DFT results

We ran LAK on r²SCAN geometries on an O atom (bonded to 2 In and 2 Ga; to 2 In and 1 Ga without the defect; 3.20 Å from the defect) at interstitial H (charge -1; as H on metal; nearest metals Ga at 1.8 Å, In at 1.9 Å, Ga at 2.2 Å, Ga at 3.2 Å and Ga at 3.3 Å) in amorphous InGaZnO_x (In/Ga/Zn molar ratio 1/4/1) (remark: such values missed their lab check; a learned potential made the glass; usually not the lowest form at this charge; includes a lasting rearrangement of the glass) and found that its oxygen-17 quadrupolar coupling C_Q is 2.47 MHz.
We ran HSE06 on r²SCAN geometries on an O atom (bonded to 1 In, 1 Ga and 1 Zn; 2.31 Å from the defect) at an O vacancy holding two H (charge +2; as one H on metal and a hydroxyl; the missing O was bonded to 2 In and 1 Ga; nearest metals In at 2.0 Å, In at 2.1 Å, Ga at 2.8 Å, Ga at 3.0 Å and Ga at 3.4 Å) in amorphous InGaZnO_x (In/Ga/Zn molar ratio 3/2/1) (remark: such values missed their lab check; a learned potential made the glass; the sign means little, as η is near 1) and found that its oxygen-17 quadrupolar coupling C_Q is -5.22 MHz.